H2 Mg1 Mo1 O5 [No. 2]
functional: PBEsol
E_form: -1.97 eV per atom

Al1 Ga4 Sb5 [No. 160]
functional: PBE
E_form: -0.16 eV per atom

HfCoSi [F-43m]
functional: PET-OMat-S (machine-learned potential)
E_form: -0.58 eV per atom

Ga1 O3 Sc1 [No. 155]
functional: LDA
remark: doubtful: it includes the strain energy of another functional's geometry
E_form: -3.00 eV per atom

S3 Se1 W2 [No. 8], 2D slab, layer number N = 1
functional: PBE+D3(BJ)
E_form: -0.74 eV per atom

low-temperature Ni3Sn2
functional: MACE-MPA-0 (machine-learned potential)
E_form: -0.26 eV per atom
experimental value: Ni3Sn2 (NiAs type, P63/mmc): formation enthalpy -157 kJ/mol (298 K)

Co1 Cu2 [No. 225]
functional: PBE
E_form: 0.66 eV per atom

Au1 Co1 Si4 [No. 166]
functional: LDA
remark: doubtful: it includes the strain energy of another functional's geometry
E_form: -0.22 eV per atom